{"formula": "P2S5", "sg": "C2/c", "case": "Se atom occupying a S lattice site (Se_S) (site 2 of 3), 1 in 40", "xc": "DD-r2SCANH", "calculated widest band gap in the vicinity of the Fermi level [eV]": 3.286, "calculated gap between the highest occupied and lowest unoccupied levels [eV]": 3.286}
{"formula": "ZrSn2S3Se3", "sg": "P3m1", "xc": "HSE06+D3(BJ)", "calculated widest band gap in the vicinity of the Fermi level [eV]": 1.120, "calculated gap between the highest occupied and lowest unoccupied levels [eV]": 1.120}
{"formula": "barium lanthanum tantalum oxide (Ba2LaTaO6)", "sg": "C2/m", "case": "Sr atom occupying a Ba lattice site (Sr_Ba), 1 in 8", "xc": "r2SCAN+rVV10", "calculated widest band gap in the vicinity of the Fermi level [eV]": 4.146, "calculated gap between the highest occupied and lowest unoccupied levels [eV]": 4.146}
{"formula": "Mg3Ga2GeO8", "sg": "Cm", "xc": "HSE06", "calculated widest band gap in the vicinity of the Fermi level [eV]": 4.024, "calculated gap between the highest occupied and lowest unoccupied levels [eV]": 4.024}